First-principles data

DFT (PBEsol) predicts that ZrVAg (space group P4/nmm) has a density of states within about 0.2 eV of the Fermi level of 0.848 states/eV per atom, a shear modulus (Hill average) of 34.44 GPa, a Young's modulus (Hill average) of 94.72 GPa, an elastic constant C11 of 180.5 GPa, an elastic constant C12 of 96.35 GPa and an elastic constant C13 of 106.7 GPa.
DFT-LDA predicts that Ni5Pt2Mn3 (space group Pmmm) has a density of states within about 0.2 eV of the Fermi level of 1.235 states/eV per atom, a spin polarisation near the Fermi level of 5.98 % and a largest spin moment on one atom of 3.498 μB.
WC predicts that the (110) facet of GaInZrSc (space group P4mm) (film 8.7 angstroms in thickness) has a density of states within about 0.2 eV of the Fermi level of 0.978 states/eV per atom.
optB86b-vdW predicts that the (100) facet of SnSc3O (space group P4/mbm) (film 12.3 angstroms in thickness) has a density of states within about 0.2 eV of the Fermi level of 1.067 states/eV per atom.
SG4 predicts that the (11-20) surface of ZnMoN2 (space group P63mc) (5.8 Å film) has a density of states within about 0.2 eV of the Fermi level of 0.405 states/eV per atom.
DFT (PBEsol) predicts that the (100) facet of Pd4PtMg (space group Cmmm) (film 5.9 angstroms in thickness) has a density of states within about 0.2 eV of the Fermi level of 1.214 states/eV per atom.
HSE06 hybrid DFT predicts that the (10-10) facet of Ga2InNi2 (space group P-3m1) (film 11.0 angstroms in thickness) has a density of states within about 0.2 eV of the Fermi level of 0.332 states/eV per atom.
SCAN+rVV10 gives a thin (100)-oriented layer of Ga2Nb2Ti (≈14-Å-thick layer, indices in the ordered crystal's lattice basis) (remark: doubtful: the cells may be in different spin or electronic states, so their differences needn't come from the stated change) a density of states within about 0.2 eV of the Fermi level of 0.930 states/eV per atom.
TM gives the (001) facet of AlAg (space group Pmmn) (film 18.9 angstroms in thickness) (remark: doubtful) a density of states within about 0.2 eV of the Fermi level of 0.365 states/eV per atom.
HSE06 hybrid DFT predicts that the (010) facet of PdIrSi2 (space group P21/m) (film 10.5 angstroms in thickness) has a density of states within about 0.2 eV of the Fermi level of 0.241 states/eV per atom.
TM gives the (001) facet of NiVGe (space group P21/m) (film 13.4 angstroms in thickness) a density of states within about 0.2 eV of the Fermi level of 0.761 states/eV per atom.
DFT (PBEsol) predicts that Al5Co4Rh (space group P4/mmm) has a density of states within about 0.2 eV of the Fermi level of 0.475 states/eV per atom, a shear modulus (Hill average) of 116.4 GPa, a Young's modulus (Hill average) of 291.9 GPa, an elastic constant C11 of 304.0 GPa, an elastic constant C12 of 151.3 GPa and an elastic constant C13 of 134.7 GPa.
DFT (PBEsol) gives the (101) facet of Al4CuCo2 (space group I4/mmm) (film 11.0 angstroms in thickness) a density of states within about 0.2 eV of the Fermi level of 0.754 states/eV per atom, a spin polarisation near the Fermi level of -26.84 % and a largest spin moment on one atom of 1.329 μB.
r2SCAN meta-GGA predicts that LaZn2GaAl (space group Imm2) has a density of states within about 0.2 eV of the Fermi level of 0.273 states/eV per atom.
HSE06 hybrid DFT gives the (110) facet of GaZnPdRh (space group F-43m) (film 8.5 angstroms in thickness) (remark: doubtful) a density of states within about 0.2 eV of the Fermi level of 0.309 states/eV per atom.
DFT (PBEsol) predicts that a thin (100)-oriented layer of SnInAu2Ba (t ≈ 9 Å, outermost Au atoms replaced with Pd) (remark: doubtful) has a density of states within about 0.2 eV of the Fermi level of 0.739 states/eV per atom.
HSE06 hybrid DFT predicts that the (101) surface of Ta3B2 (space group P4/mbm) (8.7 Å film) has a density of states within about 0.2 eV of the Fermi level of 0.337 states/eV per atom.
DFT (PBEsol) predicts that the (100) facet of Ba5O4 (space group I4/m) (film 8.7 angstroms in thickness) has a density of states within about 0.2 eV of the Fermi level of 0.463 states/eV per atom.
WC predicts that the (010) surface of ZrRhAs (space group Pnma) (7.8 Å film) has a density of states within about 0.2 eV of the Fermi level of 0.589 states/eV per atom.
HSE12s predicts that the (001) facet of Ru6V5Mg (space group Immm) (film 6.3 angstroms in thickness) has a density of states within about 0.2 eV of the Fermi level of 0.683 states/eV per atom.
HSE06 hybrid DFT gives the (010) facet of NiPd6Co2 (space group Fmmm) (film 11.1 angstroms in thickness) a density of states within about 0.2 eV of the Fermi level of 0.291 states/eV per atom and a spin polarisation near the Fermi level of -18.24 %.
DFT (PBEsol) predicts that the (110) facet of RuMnCrSb (space group F-43m) (film 8.6 angstroms in thickness) (remark: doubtful) has a density of states within about 0.2 eV of the Fermi level of 0.795 states/eV per atom and a largest spin moment on one atom of 3.343 μB.
DFT-LDA predicts that the (11-20) surface of Ti4GaGeN2 (space group P-6m2) (4.5 Å film) has a density of states within about 0.2 eV of the Fermi level of 0.784 states/eV per atom.
DFT (PBEsol) gives the (100) surface of WCo2Ni (space group I-4m2) (5.3 Å film) a density of states within about 0.2 eV of the Fermi level of 1.322 states/eV per atom, a spin polarisation near the Fermi level of -32.28 % and a largest spin moment on one atom of 1.369 μB.